Calculated properties

According to r2SCAN ΔSCF on r2SCAN+rVV10 geometries, a Cl atom (bonded to Zr; one of 2 alike) of intact adsorbed ZrCl4 on bare GaAs(110) (coverage 0.74 per nm²) (remark: its lab check passed, but had no case like this) has a binding energy E<sub>b</sub> of the chlorine 2p3/2 level with respect to the vacuum level of the surface without adsorbates (calibrated to one measured line) of 203.71 eV.

According to ωB97M-V/SMD//B3LYP-D4, OH⁻-mediated Si–N bond breaking in the SiF<sub>3</sub>-NHSi(NH<sub>2</sub>)<sub>3</sub> cluster model of silicon nitride in water (with 3 extra explicit water molecules and 1 M etchant, via an associative route) (remark: this method missed its lab check; ωB97M-V's Si-N barriers are far below those from measured etch rates) has a Gibbs free energy barrier at 25 °C (largest rise from the reactants or any preceding minimum) of 63.6 kJ mol⁻¹ and a log10 of the pseudo-first-order Eyring rate constant per bond in s⁻¹ at 25 °C and 1 mol/L etchant of 1.7.

At the HSE06-D3(BJ)//r2SCAN+rVV10 with a ωB97M-V cluster correction level, the reaction N-H* + Ge(OEt)4 → N-Ge(OEt)3* + EtOH (first ligand exchange) on β-Si3N4(0001) with 6.0 NH2 and 6.0 NH per nm² (1.50 nm² cell) (remark: r2SCAN+rVV10 missed its lab check on barriers) shows an activation energy E<sub>a</sub> measured from the adsorbed state of 0.69 eV, an energy of the transition state with respect to the infinitely separated reactants of -0.21 eV, a reverse barrier from the adsorbed products of 0.70 eV and a maximum rise in energy from any state to a later one on the full reaction and desorption profile of 0.69 eV.

According to PBEsol + non-self-consistent spin-orbit coupling on rescaled r2SCAN geometries, a self-supporting film (orientation (001), thickness 2.95 nm) of niobium arsenide (NbAs) (space group I4<sub>1</sub>md, No. 109) (asymmetric slab of 20 atomic layers, ordered H adlayer (8.3 atoms/nm²) on the Nb-terminated top surface, 300 K, transport along the higher-conductivity in-plane <100> direction) (remark: not checked against measurements; functionals differ widely on its moments) has a ballistic conductance per width G/W at -0.2 eV relative to the Fermi level of 13.5 G₀/nm, a ballistic conductance per width G/W at -0.1 eV relative to the Fermi level of 12.5 G₀/nm, a ballistic conductance per width G/W at +0.1 eV relative to the Fermi level of 5.85 G₀/nm and a ballistic conductance per width G/W at +0.2 eV relative to the Fermi level of 4.83 G₀/nm.

At the DFT-HSE06 level, a near-interface Si dangling bond with three Si back-bonds at HfO<sub>2</sub>/Si(001) (0.7 Å into the Si from interface 2, the lower (001) face of Si against HfO2, total charge -1, reaction: Si-H → bare Si + H in a nearby bond) (remark: one path at one site in one model; this method missed its lab check) shows an energy of the transition state relative to the neutral passivated site alone and an electron at the conduction edge of Si of 1.84 eV.

According to rev-vdW-DF2, the reaction Ru(CH2CHCHCH2)(PhEt)* → Ru(CH2CHCCH2)(PhEt)* + H* on Ru(10-15) precovered with 5.9 CO per nm² (1.69 nm² cell, PhEt: ethylbenzene) (remark: this method missed its lab check on clean surfaces' barriers; an adsorbed state may be short-lived) has an E<sub>TS</sub> − E<sub>IS</sub>, with the adsorbed reactant as initial state of 0.68 eV.

According to DFT-r2SCAN, 4H-SiC (space group P6₃mc) in which Tl replaces 2.78% of the Si atoms (1.3×10²¹ cm⁻³) (periodic array of neutral dopants, site beside 4 C (hexagonal), at the undoped r2SCAN lattice, a competing form, moved to the site beside 4 C (quasi-cubic), site symmetry 3m) (remark: not checked against measurements) has an energy referenced to the most stable defect geometry with local symmetry 3m of 0.10 eV, a mean radius R<sub>1</sub> of the first coordination shell of Tl of 2.162 Å, a shortest distance from Tl to an atom in its first coordination shell of 2.133 Å, a maximum nearest-neighbour distance of Tl of 2.172 Å, a Tl off-center displacement of 0.06 Å and a magnetic moment per dopant atom of 0.78 μ_B.

According to harmonic transition-state theory on r2SCAN+rVV10//rev-vdW-DF2, Si<sub>2</sub>H<sub>6</sub>_ads → 2 SiH<sub>3</sub>_ads on Ir(111) (initial acac coverage 3.1 nm⁻²) (1.61 nm² cell, acac: acetylacetonate) (remark: the same calculation in rev-vdW-DF2 missed its lab check on clean surfaces' barriers; it may split as it lands; the layer has a lower arrangement that the search missed; the layer rearranges into a higher form than its reference, and a lower one may exist; the search may have missed a lower arrangement of the layer; the path may rise further; only an estimate, as no saddle converged) has a 200 °C forward rate constant, log10(k/s⁻¹) of 6.4, a 300 °C forward rate constant, log10(k/s⁻¹) of 7.2 and a 400 °C forward rate constant, log10(k/s⁻¹) of 7.7.